Computed values

Calculations on a Ga atom (bonded to 4 O; 2.65 Å from the defect) at interstitial H (charge -1; as a hydroxyl; nearest metals Ga at 2.3 Å, Ga at 2.5 Å, Ga at 2.6 Å, Ga at 2.7 Å and Ga at 2.9 Å) in amorphous indium gallium oxide with an atomic In:Ga ratio of 1:5 with r²SCAN (remark: not checked against measurements; a learned potential made the glass; metals trap two of the electrons, and in HSE06 such forms are almost never as stable as charge +1; includes a lasting rearrangement of the glass; without the cell's charged background, about 0.2 eV higher per unit of positive charge; with the core hole its sign may differ) yield a Ga 1s binding energy shift in the initial-state approximation, relative to the Ga mean in the pristine film of -0.27 eV and a Ga 1s binding energy shift in the initial-state approximation, relative to the same atom without the defect of -0.23 eV.
With r²SCAN, we obtain for a Ga atom (bonded to 4 O; 3.32 Å from the defect) at interstitial H (charge +1; as a hydroxyl; nearest metals Ga at 2.5 Å, Zn at 2.6 Å, Zn at 2.8 Å, In at 2.9 Å and In at 2.9 Å) in amorphous phase of In-Ga-Zn-O with 2:3:1 cation stoichiometry (remark: not checked against measurements; a learned potential made the glass; without the cell's charged background, about 0.2 eV higher per unit of positive charge; with the core hole its sign may differ) a Ga 1s binding energy shift in the initial-state approximation, relative to the Ga mean in the pristine film of -0.26 eV and a Ga 1s binding energy shift in the initial-state approximation, relative to the same atom without the defect of -0.06 eV.
Calculations on a Ga atom (bonded to 6 O; 3.44 Å from the defect) at an O vacancy holding two H (charge 0; as two H on metals; the missing O was bonded to 2 Ga and 1 Zn; nearest metals Zn at 1.7 Å, Ga at 1.9 Å, Ga at 2.1 Å, Ga at 3.1 Å and Zn at 3.3 Å) in amorphous In-Ga-Zn oxide (In:Ga:Zn = 1:2:1) with r²SCAN (remark: not checked against measurements; a learned potential made the glass; with the core hole its sign may differ) yield a Ga 1s binding energy shift in the initial-state approximation, relative to the Ga mean in the pristine film of -0.08 eV and a Ga 1s binding energy shift in the initial-state approximation, relative to the same atom without the defect of 0.11 eV.
With r²SCAN, we obtain for a Ga atom (bonded to 4 O; to 5 O without the defect; 3.93 Å from the defect) at interstitial H (charge -1; as a hydroxyl; nearest metals Ga at 2.4 Å, In at 2.5 Å, In at 2.6 Å, In at 2.6 Å and In at 2.9 Å) in amorphous indium gallium oxide with an atomic In:Ga ratio of 2:1 (remark: not checked against measurements; a learned potential made the glass; it may ionize in a larger cell; metals trap two of the electrons, and in HSE06 such forms are almost never as stable as charge +1; without the cell's charged background, about 0.2 eV higher per unit of positive charge; with the core hole its sign may differ) a Ga 1s binding energy shift in the initial-state approximation, relative to the Ga mean in the pristine film of 0.05 eV and a Ga 1s binding energy shift in the initial-state approximation, relative to the same atom without the defect of 0.02 eV.
Calculations on a Ga atom (neighbours O at 1.82, 1.86, 1.87 and 1.91 Å; nearest metal In at 3.00 Å) in amorphous In-Ga-Zn oxide (In:Ga:Zn = 5:1:6) (defect-free, quenched sample 7) with r²SCAN (remark: not checked against measurements; a learned potential made the glass) yield a Ga 1s binding energy shift in the initial-state approximation, relative to the Ga mean in the pristine film of 0.22 eV.
With r²SCAN, we obtain for a Ga atom (bonded to 6 O; 3.63 Å from the defect) at an O vacancy (charge 0; the missing O was bonded to 2 Ga and 2 Zn; nearest metals Ga at 1.6 Å, Ga at 1.8 Å, Zn at 2.5 Å, Zn at 2.6 Å and Zn at 2.8 Å) in amorphous gallium zinc oxide with an atomic Ga:Zn ratio of 2:1 (remark: not checked against measurements; a learned potential made the glass; with the core hole its sign may differ) a Ga 1s binding energy shift in the initial-state approximation, relative to the Ga mean in the pristine film of -0.51 eV and a Ga 1s binding energy shift in the initial-state approximation, relative to the same atom without the defect of -0.06 eV.
Calculations on a Ga atom (bonded to 5 O; 3.62 Å from the defect) at an O vacancy (charge +2; the missing O was bonded to 3 Ga; nearest metals Ga at 2.4 Å, Ga at 2.8 Å, Ga at 2.9 Å, Ga at 3.2 Å and Ga at 3.3 Å) in amorphous phase of In-Ga-Zn-O with 1:4:1 cation stoichiometry with r²SCAN (remark: not checked against measurements; a learned potential made the glass; includes a lasting rearrangement of the glass; without the cell's charged background, about 0.2 eV higher per unit of positive charge; with the core hole its sign may differ) yield a Ga 1s binding energy shift in the initial-state approximation, relative to the Ga mean in the pristine film of -0.32 eV and a Ga 1s binding energy shift in the initial-state approximation, relative to the same atom without the defect of 0.13 eV.
With r²SCAN, we obtain for a Ga atom (bonded to 4 O; 2.44 Å from the defect) at interstitial H (charge +1; as a hydroxyl; nearest metals Ga at 2.4 Å, In at 2.6 Å, Ga at 2.7 Å, Zn at 2.9 Å and Ga at 3.2 Å) in amorphous phase of In-Ga-Zn-O with 1:3:2 cation stoichiometry (remark: not checked against measurements; a learned potential made the glass; without the cell's charged background, about 0.2 eV higher per unit of positive charge; with the core hole its sign may differ) a Ga 1s binding energy shift in the initial-state approximation, relative to the Ga mean in the pristine film of 0.37 eV and a Ga 1s binding energy shift in the initial-state approximation, relative to the same atom without the defect of 0.26 eV.
With r²SCAN, we obtain for a Ga atom (bonded to 4 O; 2.73 Å from the defect) at an O vacancy (charge +2; the missing O was bonded to 3 Ga; nearest metals Ga at 2.6 Å, Ga at 2.7 Å, Ga at 2.8 Å, Ga at 3.0 Å and Ga at 3.4 Å) in amorphous gallium zinc oxide with an atomic Ga:Zn ratio of 5:1 (remark: not checked against measurements; a learned potential made the glass; without the cell's charged background, about 0.2 eV higher per unit of positive charge; with the core hole its sign may differ) a Ga 1s binding energy shift in the initial-state approximation, relative to the Ga mean in the pristine film of 0.16 eV and a Ga 1s binding energy shift in the initial-state approximation, relative to the same atom without the defect of -0.08 eV.
Calculations on a Ga atom (bonded to 4 O; 3.21 Å from the defect) at an O vacancy holding one H (charge +1; as H on metal; the missing O was bonded to 3 In; nearest metals In at 2.1 Å, In at 2.2 Å, In at 2.6 Å, Ga at 2.7 Å and Ga at 3.2 Å) in amorphous phase of In-Ga-Zn-O with 2:1:3 cation stoichiometry with r²SCAN (remark: not checked against measurements; a learned potential made the glass; without the cell's charged background, about 0.2 eV higher per unit of positive charge; with the core hole its sign may differ) yield a Ga 1s binding energy shift in the initial-state approximation, relative to the Ga mean in the pristine film of 0.32 eV and a Ga 1s binding energy shift in the initial-state approximation, relative to the same atom without the defect of 0.15 eV.
With r²SCAN, we obtain for a Ga atom (bonded to 4 O; to 5 O without the defect; 1.95 Å from the defect) at an O vacancy (charge +2; the missing O was bonded to 2 Ga and 1 Zn; nearest metals Ga at 1.9 Å, Zn at 2.0 Å, Ga at 2.7 Å, Ga at 3.3 Å and Zn at 3.4 Å) in amorphous gallium zinc oxide with an atomic Ga:Zn ratio of 1:1 (remark: not checked against measurements; a learned potential made the glass; without the cell's charged background, about 0.2 eV higher per unit of positive charge; with the core hole its sign may differ) a Ga 1s binding energy shift in the initial-state approximation, relative to the Ga mean in the pristine film of -0.02 eV and a Ga 1s binding energy shift in the initial-state approximation, relative to the same atom without the defect of -0.18 eV.
With r²SCAN, we obtain for a Ga atom (bonded to 4 O; 3.81 Å from the defect) at an O vacancy (charge 0; the missing O was bonded to 3 In and 1 Zn; nearest metals In at 1.7 Å, Zn at 1.8 Å, In at 2.1 Å, In at 2.6 Å and Zn at 3.5 Å) in amorphous phase of In-Ga-Zn-O with 2:1:2 cation stoichiometry (remark: not checked against measurements; a learned potential made the glass; with the core hole its sign may differ) a Ga 1s binding energy shift in the initial-state approximation, relative to the Ga mean in the pristine film of 0.26 eV and a Ga 1s binding energy shift in the initial-state approximation, relative to the same atom without the defect of 0.18 eV.
With r²SCAN, we obtain for a Ga atom (bonded to 5 O; 3.22 Å from the defect) at interstitial H (charge -1; as H on metal; nearest metals Ga at 1.5 Å, Ga at 2.2 Å, Ga at 2.7 Å, Ga at 2.8 Å and Ga at 2.9 Å) in amorphous-phase Ga2O3 (remark: not checked against measurements; a learned potential made the glass; usually not the lowest form at this charge; without the cell's charged background, about 0.2 eV higher per unit of positive charge; with the core hole its sign may differ) a Ga 1s binding energy shift in the initial-state approximation, relative to the Ga mean in the pristine film of -0.65 eV and a Ga 1s binding energy shift in the initial-state approximation, relative to the same atom without the defect of 0.04 eV.
Calculations on a Ga atom (neighbours O at 1.79, 1.83 and 1.88 Å; H at 1.65 Å; nearest metal Ga at 2.96 Å; 1.65 Å from the defect) at an O vacancy holding two H (charge +2; as one H on metal and a hydroxyl; the missing O was bonded to 2 Ga; nearest metals Ga at 1.8 Å, Ga at 2.0 Å, Ga at 2.7 Å, In at 3.3 Å and In at 3.5 Å) in amorphous indium gallium oxide with an atomic In:Ga ratio of 1:2 with r²SCAN (remark: not checked against measurements; a learned potential made the glass; without the cell's charged background, about 0.2 eV higher per unit of positive charge; with the core hole its sign may differ) yield a Ga 1s binding energy shift in the initial-state approximation, relative to the Ga mean in the pristine film of 0.74 eV and a Ga 1s binding energy shift in the initial-state approximation, relative to the same atom without the defect of 1.14 eV.
With r²SCAN, we obtain for a Ga atom (bonded to 4 O; 2.62 Å from the defect) at interstitial H (charge +1; as a hydroxyl; nearest metals Ga at 2.4 Å, Zn at 2.4 Å, Zn at 2.5 Å, Ga at 2.6 Å and Zn at 2.7 Å) in amorphous gallium zinc oxide with an atomic Ga:Zn ratio of 1:5 (remark: not checked against measurements; a learned potential made the glass; without the cell's charged background, about 0.2 eV higher per unit of positive charge; with the core hole its sign may differ) a Ga 1s binding energy shift in the initial-state approximation, relative to the Ga mean in the pristine film of -0.07 eV and a Ga 1s binding energy shift in the initial-state approximation, relative to the same atom without the defect of 0.03 eV.
With r²SCAN, we obtain for a Ga atom (bonded to 4 O; 3.98 Å from the defect) at interstitial H (charge -1; as H on metal; nearest metals Zn at 1.6 Å, Zn at 1.7 Å, Zn at 2.9 Å, Zn at 3.1 Å and Ga at 3.2 Å) in amorphous gallium zinc oxide with an atomic Ga:Zn ratio of 1:2 (remark: not checked against measurements; a learned potential made the glass; usually not the lowest form at this charge; without the cell's charged background, about 0.2 eV higher per unit of positive charge; with the core hole its sign may differ) a Ga 1s binding energy shift in the initial-state approximation, relative to the Ga mean in the pristine film of 0.26 eV and a Ga 1s binding energy shift in the initial-state approximation, relative to the same atom without the defect of -0.02 eV.
Calculations on a Ga atom (bonded to 5 O; 3.01 Å from the defect) at an O vacancy with one H 2.3 Å away (charge -1; as H on metal; the missing O was bonded to 1 In and 2 Ga; the metals nearest to the vacant site are Ga at 1.5 Å, Zn at 1.6 Å, Zn at 2.3 Å, Ga at 2.5 Å and Ga at 3.0 Å) in amorphous InGaZnO4 with r²SCAN (remark: not checked against measurements; a learned potential made the glass; metals trap two of the electrons, and in HSE06 such forms are almost never as stable as charge +1; without the cell's charged background, about 0.2 eV higher per unit of positive charge; with the core hole its sign may differ) yield a Ga 1s binding energy shift in the initial-state approximation, relative to the Ga mean in the pristine film of 0.04 eV and a Ga 1s binding energy shift in the initial-state approximation, relative to the same atom without the defect of -0.05 eV.
With r²SCAN, we obtain for a Ga atom (bonded to 4 O; 3.04 Å from the defect) at an O vacancy with one H 2.2 Å away (charge -1; as H on metal; the missing O was bonded to 1 In, 1 Ga and 2 Zn; the metals nearest to the vacant site are Zn at 1.4 Å, Ga at 1.5 Å, Zn at 2.0 Å, In at 2.4 Å and Zn at 3.4 Å) in amorphous phase of In-Ga-Zn-O with 4:2:3 cation stoichiometry (remark: not checked against measurements; a learned potential made the glass; it may ionize in a larger cell; metals trap two of the electrons, and in HSE06 such forms are almost never as stable as charge +1; without the cell's charged background, about 0.2 eV higher per unit of positive charge; with the core hole its sign may differ) a Ga 1s binding energy shift in the initial-state approximation, relative to the Ga mean in the pristine film of 0.30 eV and a Ga 1s binding energy shift in the initial-state approximation, relative to the same atom without the defect of 0.13 eV.
With r²SCAN, we obtain for a Ga atom (neighbours O at 1.80, 1.80 and 1.80 Å; H at 1.68 Å; nearest metal Ga at 3.03 Å; 1.68 Å from the defect) at an O vacancy holding one H (charge +1; as H on metal; the missing O was bonded to 2 Ga and 1 Zn; nearest metals Ga at 1.8 Å, Ga at 1.8 Å, Zn at 2.6 Å, Zn at 3.2 Å and Ga at 3.4 Å) in amorphous phase of In-Ga-Zn-O with 1:3:6 cation stoichiometry (remark: not checked against measurements; a learned potential made the glass; without the cell's charged background, about 0.2 eV higher per unit of positive charge; with the core hole its sign may differ) a Ga 1s binding energy shift in the initial-state approximation, relative to the Ga mean in the pristine film of 0.28 eV and a Ga 1s binding energy shift in the initial-state approximation, relative to the same atom without the defect of 0.75 eV.
Calculations on a Ga atom (bonded to 5 O; 3.81 Å from the defect) at an O vacancy with one H 4.0 Å away (charge -1; as H on metal; the missing O was bonded to 2 In and 2 Zn; the metals nearest to the vacant site are Ga at 1.6 Å, In at 1.6 Å, Zn at 2.1 Å, Ga at 3.2 Å and Zn at 3.4 Å) in amorphous In-Ga-Zn oxide (In:Ga:Zn = 3:1:1) with r²SCAN (remark: not checked against measurements; a learned potential made the glass; it may ionize in a larger cell; metals trap two of the electrons, and in HSE06 such forms are almost never as stable as charge +1; without the cell's charged background, about 0.2 eV higher per unit of positive charge; with the core hole its sign may differ) yield a Ga 1s binding energy shift in the initial-state approximation, relative to the Ga mean in the pristine film of -0.17 eV and a Ga 1s binding energy shift in the initial-state approximation, relative to the same atom without the defect of 0.09 eV.
With r²SCAN, we obtain for a Ga atom (bonded to 4 O; 3.92 Å from the defect) at interstitial H (charge -1; as H on metal; nearest metals Zn at 1.8 Å, In at 1.8 Å, Zn at 3.2 Å, Ga at 3.4 Å and Ga at 3.7 Å) in amorphous phase of In-Ga-Zn-O with 4:1:1 cation stoichiometry (remark: not checked against measurements; a learned potential made the glass; usually not the lowest form at this charge; includes a lasting rearrangement of the glass; without the cell's charged background, about 0.2 eV higher per unit of positive charge; with the core hole its sign may differ) a Ga 1s binding energy shift in the initial-state approximation, relative to the Ga mean in the pristine film of -0.03 eV and a Ga 1s binding energy shift in the initial-state approximation, relative to the same atom without the defect of 0.06 eV.
Calculations on a Ga atom (with a share of the trapped electrons; neighbours O at 1.94, 1.98 and 2.00 Å; nearest metal Zn at 2.49 Å; 4.29 Å from the defect) at interstitial H (charge -1; as a hydroxyl; nearest metals Zn at 2.4 Å, Zn at 2.5 Å, Zn at 2.6 Å, Zn at 2.7 Å and In at 2.8 Å) in amorphous In-Ga-Zn oxide (In:Ga:Zn = 1:1:2) with r²SCAN (remark: not checked against measurements; a learned potential made the glass; it may ionize in a larger cell; metals trap two of the electrons, and in HSE06 such forms are almost never as stable as charge +1; without the cell's charged background, about 0.2 eV higher per unit of positive charge; with the core hole its sign may differ) yield a Ga 1s binding energy shift in the initial-state approximation, relative to the Ga mean in the pristine film of 0.00 eV and a Ga 1s binding energy shift in the initial-state approximation, relative to the same atom without the defect of -0.18 eV.